Calculated properties

| compound | space group | case | functional | remark | result |
|---|---|---|---|---|---|
| MoNi$_{2}$Zn | - | film, in (110) orientation,, ~7 Å thick, outermost Mo replaced by Ti | GGA-PBEsol | - | workfunction 4.39 eV |
| Ca$_{2}$BiF | P2$_{1}$/c | - | GGA-PBEsol | without LO-TO splitting | highest phonon wavenumber at q = 0 (without LO–TO splitting) 357 1/cm |
| CaYO$_{2}$Cl | C2/m | (010) slab, 3.9 Å thick | HISS | - | calculated minimum direct band gap 5.552 eV |
| RhCo$_{3}$Pt$_{2}$ | P-3m1 | (10-10) slab, 9.2 Å thick | GGA-PBEsol | - | net magnetization 1.18 μB per atom |
| ScNiZn$_{4}$ | Pmma | - | N12 | - | electronic density of states near the Fermi level (within about 0.4 eV) 0.513 states/eV per atom |
| MgInAl | P4/nmm | neutral Al-on-In antisite, 54-atom cell, from the pure elements | r²SCAN+SOC | doubtful: it includes the strain energy of another functional's geometry | defect formation energy 0.35 eV |
| CaWO$_{4}$ | I4$_{1}$/a | substitutional magnesium impurity at the calcium site (Mg$_{Ca}$), x_Mg = 25% | TASK | - | calculated largest spacing between adjacent energy levels near the Fermi level 5.055 eV; calculated HOMO-LUMO energy gap ΔE$_{HL}$ 5.055 eV |
| MgSc$_{2}$Sn$_{2}$ | P4/mbm | (100) slab, 11.1 Å thick | GGA-PBEsol | - | surface energy 1.22 J/m^2 |
| NiCuAl | Cmcm | (001) surface, 9.5 Å film | HSE | - | electronic density of states near the Fermi level (within about 0.2 eV) 0.299 states/eV per atom |
| ZrV9Mo2Si4 | P1 | far pair | GGA-PBEsol | doubtful: the cells may differ in a second way, such as a distortion that only some of them made, so their differences needn't come from the stated change | defect pairing energy (negative when pairing is favourable) -0.514 eV |
| WNiSi | Pnma | - | r²SCAN | - | electronic density of states near the Fermi level (within about 0.4 eV) 0.469 states/eV per atom |
| Sc$_{4}$AsS$_{3}$ | I4/mmm | (100) slab, 10.4 Å thick | HSE | - | workfunction 2.81 eV |
| Ca$_{2}$Au$_{9}$Sn | C2/m | - | OFR2 | - | electronic density of states near the Fermi level (within about 0.4 eV) 0.373 states/eV per atom |
| Cr$_{5}$Al | P4/mmm | - | BLYP | doubtful | net magnetization 0.46 μB per atom |
| HfVGa | P4/nmm | (100) slab, 3.7 Å thick | PET-MAD-S 1.6 (machine-learned potential) | - | surface energy 2.35 J/m^2 |
| Fe$_{7}$Co$_{2}$ | P-3m1 | (10-10) slab, 6.9 Å thick | r²SCAN | - | net magnetization 2.61 μB per atom |
| NaBa$_{3}$IrO$_{6}$ | R-3c | neutral vacant barium site (Va$_{Ba}$), supercell size: 44 atoms | r²SCAN | doubtful: two programs disagree under PBEsol | electronic density of states near the Fermi level (within about 0.4 eV) 0.241 states/eV per atom; net spin magnetic moment per cell 10 μB; largest local magnetic moment (spin contribution) 1.196 μB |
| TiHf$_{2}$S$_{6}$ | P-31m | - | HSE | - | calculated minimum direct band gap 2.039 eV |
| CdSn$_{4}$Se$_{5}$ | I4/mmm | (110) slab, 11.8 Å thick | r²SCAN | - | valence band maximum below the vacuum level 4.25 eV |
| HfTiSSe$_{3}$ | - | substitutional vanadium impurity at the titanium site in a sheet, 1 out of 6 | r²SCAN | - | cell length a 3.628 Å; b 6.280 Å; z$_{max}$ − z$_{min}$ of the atomic positions 3.184 Å; average of the 6 shortest interatomic distances from the doping site 2.527 Å; relative change in area per atom -0.756 % |
| IrPd$_{2}$Te$_{6}$ | P-31m | (10-10) slab, 12.3 Å thick | LDA | - | workfunction 5.08 eV |
| Y$_{2}$NiAl$_{4}$Si$_{2}$ | I4/mmm | neutral vacant yttrium site (Va$_{Y}$), relative to the pure elements, supercell of 36 atoms | optB86b-vdW | doubtful: it includes the strain energy of another functional's geometry | defect formation energy 3.06 eV |
| EuZn$_{2}$Sn$_{2}$ | P4/nmm | (100) slab, 4.5 Å thick | r²SCAN | - | net magnetization 1.39 μB per atom |
| MoAs$_{2}$ | C2/m | (010) slab, 6.6 Å thick | GAM | doubtful: it includes the strain energy of another functional's geometry | surface energy 1.14 J/m^2 |
| CaO2 | Pa-3 | - | HSE | - | volume per atom 13.3 Å³/atom |
| Hf6Zr2CN7 | Pmmm | O substituting for N (site 5 of 5), 1 in 14 | TASK | - | electronic density of states near the Fermi level (within about 0.4 eV) 0.263 states/eV per atom |
| In$_{4}$NP$_{3}$ | Amm2 | substitutional germanium impurity at the indium site (Ge$_{In}$) (next to 4 P), 1 out of 16 | HSE | - | calculated HOMO-LUMO energy gap ΔE$_{HL}$ 0.000 eV |
| MgCdTeSe | Cc | - | r²SCAN+D3(BJ)+SOC | - | E$_{form}$ -0.92 eV per atom |
| Pu$_{3}$Al | P4mm | - | GGA-PBEsol | - | electronic density of states near the Fermi level (within about 0.4 eV) 2.464 states/eV per atom; largest local magnetic moment (spin contribution) 3.557 μB |
| La$_{2}$Ni$_{2}$GeSi | P4mm | neutral nickel-on-germanium antisite (Ni$_{Ge}$), supercell size: 24 atoms | r²SCAN | - | mean radial shift ⟨Δr⟩ of the defect's first neighbours (negative if inward) 0.110 Å; maximum host-atom displacement Δr$_{max}$ 0.132 Å |
| GaAl2BP4 | P3m1 | neutral Ga-on-P antisite (next to 1 B), 32-atom cell, from the pure elements | HSE | doubtful: it includes the strain energy of another functional's geometry | defect formation energy 2.65 eV |
| Sc3Ru2Al | P4/mmm | - | PET-MAD-S 1.6 (machine-learned potential) | - | E$_{form}$ -0.64 eV per atom |